DFT results

When In at the Σ5 (210)/[001] symmetric tilt GB in body-centred cubic Mo (1 solute atom per 0.89 nm²) is calculated with RPBE (remark: only its sign in r2SCAN was checked against measurements), the Rice-Wang ΔW_sep per solute, no solute migration to a better surface site after cleavage (< 0 embrittling) is -1.11 eV. We ran DFT-r2SCAN on Cl at the Σ9 (221)[1-10] symmetric tilt grain boundary in fcc Cu (one solute atom per 0.77 nm²) (remark: only its sign was checked against measurements) and found that its change in ideal work of separation per segregant atom, Rice-Wang thermodynamic model, segregant at its most favourable site on either fracture surface (negative if embrittling) is -3.31 eV and its W_sep(segregated) − W_sep(clean), solute at the lowest-energy site on either fracture surface is -0.69 J m⁻². We ran DFT-PBEsol on interstitial N at the (211) twin boundary in θ-CuAl2 (1 solute atom per 0.74 nm²) (remark: not checked against measurements) and found that its Rice-Wang ΔW_sep per solute, no solute migration to a better surface site after cleavage (< 0 embrittling) is 0.30 eV. We ran DFT-PBEsol on Zn at the (20-21)[1-210] symmetric tilt grain boundary in hcp Ru (one solute atom per 0.72 nm²) (remark: only its sign in r2SCAN was checked against measurements) and found that its change in ideal work of separation per segregant atom, Rice-Wang thermodynamic model, segregant at its most favourable site on either fracture surface (negative if embrittling) is -0.91 eV. We ran RPBE on Si substituting for Ru at the Σ9 (221)[1-10] symmetric tilt grain boundary in CsCl-type RuAl (one solute atom per 0.80 nm²) (remark: not checked against measurements) and found that its change in ideal work of separation per segregant atom, Rice-Wang thermodynamic model, segregant at its most favourable site on either fracture surface (negative if embrittling) is -1.05 eV. We ran DFT-PBEsol on indium at the coincidence-lattice interface of copper (111) with the oxygen-terminated (0001) face of α-quartz SiO2 (one solute atom per 0.66 nm², with SiO2 strained 2.8% and 2.8% to fit a 4:1 surface-cell match at 0° rotation) (remark: the same calculation in r2SCAN missed its lab check; an idealized interface, with no sites tried inside the SiO2; the conductor would break within itself first; the bare oxygen-rich face may have a lower form) and found that its effect of solute on work of separation, per solute atom, Rice-Wang (positive = cohesion-enhancing, negative = embrittling), Cu-side fracture surface carrying the solute is -0.54 eV. We ran DFT-PBEsol on chlorine segregated at the Cu(001)∥TiN(001) coincidence interface (one solute atom per 0.83 nm², with TiN strained 1.5% and 1.5% to fit a 13:9 surface-cell match at 33.7° rotation) (remark: the same calculation in r2SCAN missed its lab check; an idealized interface, with no sites tried inside the TiN; a lower, rearranged form on a fracture surface isn't counted; a lower, rearranged form isn't counted) and found that its effect of solute on work of separation, per solute atom, Rice-Wang (positive = cohesion-enhancing, negative = embrittling), Cu-side fracture surface carrying the solute is -2.12 eV. When Al at the Σ5 (310)[001] symmetric tilt grain boundary in fcc Ir (one solute atom per 0.94 nm²) is calculated with DFT-PBEsol (remark: only its sign in r2SCAN was checked against measurements), the change in ideal work of separation per segregant atom, Rice-Wang thermodynamic model, segregant at its most favourable site on either fracture surface (negative if embrittling) is -0.83 eV. When Cl on the Sc site at the coincidence interface between Al3Sc(111) and N-terminated TaN(0001) in the WC structure (one solute atom per 0.87 nm², with TaN strained -1.6% and -1.6% to fit a 1:4 surface-cell match at 0° rotation) is calculated with DFT-r2SCAN (remark: this method missed its lab check; an idealized interface, with no sites tried inside the TaN; the conductor would break within itself first; the fracture surfaces are metastable), the Rice-Wang strengthening energy per solute atom (positive = strengthening, negative = embrittling), solute remaining on the Al3Sc surface is -2.06 eV and the W_sep(segregated) − W_sep(clean) per unit area, solute on the Al3Sc fracture surface is -0.38 J m⁻². When Mn at the coincidence interface of Cu(111) with C-terminated 3C-SiC(-1-1-1) (one solute atom per 0.72 nm², matched at 13:9 surface cells, rotated by 13.9°, SiC strained by -1.4% and -1.4%) is calculated with DFT-r2SCAN (remark: this method missed its lab check; an idealized interface, with no sites tried inside the SiC), the effect of solute on work of separation, per solute atom, Rice-Wang (positive = cohesion-enhancing, negative = embrittling), Cu-side fracture surface carrying the solute is 0.61 eV and the Δ(2γ_int), solute on the Cu fracture surface is 0.14 J m⁻². When Al3Sc (L12, Cu3Au structure type), Σ5 (310)[001] symmetric tilt GB, Mn on Sc site (1 solute atom per 1.06 nm²) is calculated with DFT-PBEsol (remark: not checked against measurements), the change in ideal work of separation per segregant atom, Rice-Wang thermodynamic model, segregant at its most favourable site on either fracture surface (negative if embrittling) is -0.10 eV. When Sb substituting for Si at the coincidence interface of tetragonal MoSi2(110) with β-Si3N4(0001) (one solute atom per 0.53 nm², matched at 3:1 surface cells, rotated by 29.9°, Si3N4 strained by 3.1% and 2.8%) is calculated with DFT-r2SCAN (remark: this method missed its lab check; an idealized interface, with no sites tried inside the Si3N4; the fracture surfaces are metastable), the Rice-Wang strengthening energy per solute atom (positive = strengthening, negative = embrittling), solute remaining on the MoSi2 surface is -0.88 eV and the W_sep(segregated) − W_sep(clean) per unit area, solute on the MoSi2 fracture surface is -0.27 J m⁻².